First-principles data

AlN, nearest-neighbor B_Al–C_N pair, charge state 0, total spin 1/2, approximate point group C1
functional: DD-PBE0 on HSE06 geometries
N↑ − N↓ summed over all Al atoms: 0.15 electrons
N↑ − N↓ summed over all B atoms: -0.01 electrons
N↑ − N↓ summed over all C atoms: 0.62 electrons
N↑ − N↓ summed over all N atoms: 0.24 electrons

theta-Al2O3, Hf_Al, net charge 0, electron spin 1/2, host Al site with 6 bonds to O averaging 1.93 Å, symmetry close to Cs
functional: PBEsol on HSE06 geometries
N↑ − N↓ summed over all Al atoms: 0.25 electrons
N↑ − N↓ summed over all Hf atoms: 0.36 electrons
N↑ − N↓ summed over all O atoms: 0.39 electrons